NaBC4O8 in Cmcm; r2SCAN meta-GGA; electron effective mass m_n* (density of states) 6.7 m_e; N_c at 300 K 4.4e+20 per cm³; spacing of the two lowest CBs 0.00 eV; effective hole mass 11 m_e; m*_DOS,h 13 m_e; 300 K effective density of valence-band states N_V 1.2e+21 per cm³
Pd2TlS3 in P-3m1; r2SCAN meta-GGA; electron effective mass m_n* (density of states) 1.6 m_e; N_c at 300 K 4.9e+19 per cm³; spacing of the two lowest CBs 0.30 eV; effective hole mass 0.54 m_e; m*_DOS,h 1.8 m_e; 300 K effective density of valence-band states N_V 6.1e+19 per cm³
C10H14O2 in P21/c; r2SCAN+rVV10; electron effective mass m_n* (density of states) 2.3 m_e; N_c at 300 K 8.8e+19 per cm³; spacing of the two lowest CBs 0.15 eV; effective hole mass 7.5 m_e; m*_DOS,h 16 m_e; 300 K effective density of valence-band states N_V 1.6e+21 per cm³
AgRa2F6 in Cmce; r2SCAN meta-GGA; electron effective mass m_n* (density of states) 8.1 m_e; N_c at 300 K 5.8e+20 per cm³; energy separation to the next conduction band of the same spin 0.00 eV; exchange splitting between the conduction band minima of the two spin channels 3.40 eV; effective hole mass 3.4 m_e; m*_DOS,h 5.8 m_e